First-principles data

1. unsupported 8-cation-layer Hf0.5Zr0.5O2 (100) slab cleaved from the tetragonal P42/nmc phase, indexed using lattice parameters 3.6, 3.6 and 5.2 Å, alternating planes of hafnium and zirconium, uptake of 5 H2O per 37 Å² cell on each face: one-shot HSE06 on r2SCAN+rVV10 orbitals and geometries (remark: not checked against measurements; some molecules are loosely bound and turn easily; sensitive to the arrangement of H; the k-mesh can miss a band edge) electron affinity (from the bulk band edge, face with the higher vacuum level) 0.90 eV, electron affinity (from the bulk band edge, face with the lower vacuum level) 0.23 eV
2. unsupported 5-cation-layer ZrO2 (101) slab cleaved from the tetragonal P42/nmc phase, planes indexed using lattice constants 3.6, 3.6, 5.2 Å, surface oxygen replaced by NH, 4 on each face of the 45 Å² cell: one-shot HSE06 on r2SCAN+rVV10 orbitals and geometries (remark: not checked against measurements; sensitive to the arrangement of H; the k-mesh can miss a band edge) electron affinity (from the bulk band edge, mean of both faces) 0.90 eV
3. free-standing (101) slab of polar orthorhombic (Pca21) HfO2 with 8 cation layers, polar c axis, bare surfaces: one-shot HSE06 on r2SCAN+rVV10 orbitals and geometries (remark: not checked against measurements; it may have no barrier to the lower form; only metastable; the k-mesh can miss a band edge) electron affinity (from the bulk band edge, polarization's positive face) 0.06 eV, electron affinity (from the bulk band edge, polarization's negative face) 2.69 eV